Computed values

Neutral niobium on the tantalum site in ordered LiTa0.5Nb0.5O3 (R3) (40-atom cell, chemical potentials of the pure elements) was studied in PBE (remark: doubtful: it includes the strain energy of another functional's geometry), where its defect formation energy equals 0.72 eV. Neutral palladium on the selenium site in palladium diselenide (Pbca) (24-site supercell, μ_Se at the Se-rich limit) was studied in r2SCAN (remark: doubtful: it includes the strain energy of another functional's geometry), where its defect formation energy equals 1.58 eV. A neutral selenium vacancy defect in ordered W0.5Mo0.5SeTe (P-6m2) (24-atom cell, chemical potentials of the pure elements) was studied in rev-vdW-DF2, where its defect formation energy equals 3.59 eV. A neutral Ga vacancy in CsGaS2-mC16 (C2/c) (32-atom cell, from the pure elements) was studied in PBE, where its defect formation energy equals 4.02 eV. A neutral Sn-on-Si antisite (site 1 of 9) in SnSi9 (Cm) (30-atom cell, Si-rich) was studied in MACE-MPA-0 (machine-learned potential), where its defect formation energy equals -0.25 eV. Within PBEsol, a neutral carbon vacancy defect (site 1 of 8) in ordered Sn0.125Si0.875C (Cm) (32-atom cell, chemical potentials of the pure elements) (remark: doubtful: the cell, or its vacuum, may be too small for this result) is found to have a defect formation energy of 2.67 eV. Neutral germanium on the silicon site in ordered Ge0.75Si0.25 (R-3m) (+1% biaxial strain in the (0001) plane (cubic {111}), 32-atom supercell, Ge-rich conditions) was studied in LDA, where its defect formation energy equals 0.08 eV. Within LDA, neutral tellurium on the selenium site (site 3 of 3) in ordered HfSe0.75Te1.25 (P3m1) (36-atom cell, chemical potentials of the pure elements) (remark: doubtful: it includes the strain energy of another functional's geometry) is found to have a defect formation energy of 0.81 eV. Within LDA, a neutral F vacancy (site 2 of 2) in KFeF3 (I4/mcm) (30-atom cell, from the pure elements) (remark: doubtful: it includes the strain energy of another functional's geometry) is found to have a defect formation energy of 6.03 eV. Within LDA, a neutral carbon vacancy defect in Ge7C (P3m1) (32-site supercell, μ_C at the C-rich limit) (remark: doubtful: it includes the strain energy of another functional's geometry) is found to have a defect formation energy of -2.19 eV. Within PET-OMat-S (machine-learned potential), a neutral As interstitial in In2PAs (P-4m2) (32-atom cell, from the pure elements) is found to have a defect formation energy of 2.44 eV. Within rev-vdW-DF2, a neutral manganese vacancy defect in manganese thiophosphate (C2/m) (30-atom cell, chemical potentials of the pure elements) is found to have a defect formation energy of 1.48 eV.